With DFT (PBEsol), we obtain for antiperovskite Ni3InC a ΔH_f of -0.10 eV/atom.

Calculations on ZrSnPt3Se10 (P3m1) with optB88-vdW yield a ΔH_f of -0.56 eV/atom.

Calculations on Fe3RuPt4 (I4/mmm) with MACE-MPA-0 (machine-learned potential) (remark: not the ground state) yield a ΔH_f of -0.14 eV/atom.

With MACE-MPA-0 (machine-learned potential), we obtain for SnHf2SiO8 (P2/m) a ΔH_f of -2.90 eV/atom.

Calculations on Cs2PbClBr5 (I4mm) with DFT (r2SCAN) yield a ΔH_f of -1.47 eV/atom.

Calculations on SnPb3Se3Te (R3m) with r2SCAN+SOC yield a ΔH_f of -0.39 eV/atom.

With DFT (r2SCAN), we obtain for Ta2Nb2MoP5 (P-6m2) a ΔH_f of -0.98 eV/atom.

With DFT (PBEsol), we obtain for CdHgZn2S4 (I-4) a ΔH_f of -0.62 eV/atom.

Calculations on K3BAs2 (C2/c) with DFT (PBEsol) yield a ΔH_f of -0.31 eV/atom.

Calculations on ZnPt2In (Pmm2) with SCAN (remark: doubtful: it includes the strain energy of another functional's geometry) yield a ΔH_f of -0.48 eV/atom.

Calculations on Sc3Pt2Mg (P4/mmm) with DFT (r2SCAN) yield a ΔH_f of -0.93 eV/atom.

With mBEEF, we obtain for RuRh4Al5 (P4/m) (remark: doubtful: it includes the strain energy of another functional's geometry) a ΔH_f of -1.25 eV/atom.

With r2SCAN+rVV10, we obtain for CaAuH3 (R3m) a ΔH_f of -0.34 eV/atom.

With DFT (PBEsol), we obtain for Ca2Ga3 (Immm) a ΔH_f of -0.45 eV/atom.

With r2SCAN+D3(BJ)-ATM+SOC, we obtain for WTiSi3C5 (P3m1) a ΔH_f of -0.04 eV/atom.

With HSE06+D3(BJ), we obtain for TeSe2 (C2) (remark: doubtful: it includes the strain energy of another functional's geometry) a ΔH_f of 0.00 eV/atom.

With r2SCAN+D3(BJ), we obtain for Ac3LuO4Se2 (Cm) (remark: doubtful: it includes the strain energy of another functional's geometry) a ΔH_f of -3.33 eV/atom.

Calculations on Cd3PI3 (Pm) with DFT (PBEsol) yield a ΔH_f of -0.52 eV/atom.

With DFT (LDA), we obtain for CaLaZn4 (F-43m) a ΔH_f of -0.29 eV/atom.

Calculations on Ba2Ag5LaSe5S (Cm) with BEEF-vdW yield a ΔH_f of -1.09 eV/atom.

With DFT (LDA), we obtain for Ca2TiSnO6 (Fm-3m) a ΔH_f of -2.95 eV/atom.

With TM, we obtain for MoAlC (P4/nmm) a ΔH_f of 0.09 eV/atom.

Calculations on PbSnSeTe (C2/m) with DFT (r2SCAN) yield a ΔH_f of -0.45 eV/atom.

Calculations on CrMo2Ru6Si3 (Immm) with DFT (r2SCAN) (remark: doubtful: it relaxed to a cell whose proportions differ from the given one's by over 8%) yield a ΔH_f of -0.27 eV/atom.